DFT results

We ran PBEsol on the (010) surface of TaNbP<sub>2</sub> (space group Pc, no. 7) (film 14.1 angstroms in thickness) and found that its surface energy is 2.64 J/m².
When the (11-20) surface of IrPd<sub>2</sub>NiSi<sub>2</sub> (space group P3m1, no. 156) (film 4.0 angstroms in thickness) is calculated with r2SCAN (remark: doubtful: it includes the strain energy of another functional's geometry), the surface energy is 1.77 J/m².
We ran PBE on the (10-10) surface of Ti<sub>3</sub>CN<sub>2</sub> (space group P-3m1, no. 164) (film 10.5 angstroms in thickness) and found that its surface energy is 2.95 J/m².
We ran PET-OMat-S (machine-learned potential) on the (110) surface of GeAlAsSe (space group P4/mmm, no. 123) (film 16.4 angstroms in thickness) and found that its surface energy is 0.22 J/m².
We ran PBEsol on the (11-20) surface of MgHgZnTe<sub>3</sub> (space group P3m1, no. 156) (film 6.7 angstroms in thickness) and found that its surface energy is 0.28 J/m².
We ran LDA on the (100) surface of Li9Al4 (space group P-1) (13.0 Å film) (remark: doubtful: it includes the strain energy of another functional's geometry) and found that its surface energy is 1.14 J/m².
We ran PET-OMat-S (machine-learned potential) on the (0001) surface of ilmenite-type ZnTiO3 (space group R-3) (13.8 Å film) and found that its surface energy is 0.51 J/m².
When the (110) surface of C49 zirconium disilicide (film 14.3 angstroms in thickness) is calculated with LDA (remark: doubtful: it includes the strain energy of another functional's geometry), the surface energy is 2.12 J/m².
We ran r2SCAN on the (001) surface of B20 MnSi (space group P213) (4.5 Å film) (remark: doubtful: it includes the strain energy of another functional's geometry) and found that its surface energy is 1.73 J/m².
We ran PBEsol on the (010) surface of W<sub>4</sub>Mo (space group Fmmm, no. 69) (film 8.9 angstroms in thickness) and found that its surface energy is 3.50 J/m².
When the (100) surface of InAl<sub>2</sub>PAs<sub>2</sub> (space group Imm2, no. 44) (film 6.1 angstroms in thickness) is calculated with rSCAN (remark: doubtful: it includes the strain energy of another functional's geometry), the surface energy is 0.84 J/m².
When the (001) surface of NaSb (space group P2<sub>1</sub>/c, no. 14) (film 16.7 angstroms in thickness) is calculated with PET-MAD-S 1.6+D3(BJ) (machine-learned potential), the surface energy is 0.39 J/m².
We ran PBE on the (010) surface of AlGa<sub>5</sub>As<sub>6</sub> (space group Cm, no. 8) (film 6.1 angstroms in thickness) and found that its surface energy is 0.60 J/m².
When the (11-20) surface of Ga<sub>2</sub>NP (space group R3m, no. 160) (film 5.3 angstroms in thickness) is calculated with PET-OMAD-S (machine-learned potential), the surface energy is 0.80 J/m².
When the (001) surface of FeCoNi (space group P2/m, no. 10) (film 18.2 angstroms in thickness) is calculated with MACE-MPA-0 (machine-learned potential), the surface energy is 2.30 J/m².
We ran PBE on the (110) surface of zinc-blende gallium(III) arsenide (film 14.3 angstroms in thickness) and found that its surface energy is 0.57 J/m². Measurements on it find a surface energy of 0.76 J/m² ((110) face, fracture surface energy).